## TaCl5 on clean Rh(111), intact molecule, surface coverage 1.01 nm^-2
r2SCAN+rVV10 results
shortest bond from adsorbate Ta to surface Rh: 2.45 angstrom
shortest bond from adsorbate Cl to surface Rh: 2.39 angstrom
largest change in Ta–Cl bond distance upon adsorption: 0.336 angstrom